Calculated properties

According to HSE06, half-Heusler LiAlSi has a ΔE_f of -0.3 eV/atom.
At the r²SCAN level, Dy3CrO6 (#148) shows a ΔE_f of -3.5 eV/atom.
According to r²SCAN, NbP2 (#12) has a ΔE_f of -0.8 eV/atom.
According to r2SCAN+rVV10, Ca3Ni8In4 (#186) has a ΔE_f of -0.3 eV/atom.
According to r²SCAN, TaNbV (#42) has a ΔE_f of 0.0 eV/atom.
According to r2SCAN+rVV10, BaGa (R-3m) has a ΔE_f of -0.5 eV/atom.
According to r²SCAN, Nb7Rh (#166) has a ΔE_f of -0.2 eV/atom.
According to r²SCAN, Zr8NbV15O56 (#146) has a ΔE_f of -2.9 eV/atom.